Simulation summary

formula  space group  case  method  electron affinity [eV]
ordered Ge0.5Si0.5O2  P21/c, No. 14  (001) facet, 7.0 Å thin film  PBE+D3(BJ)  4.3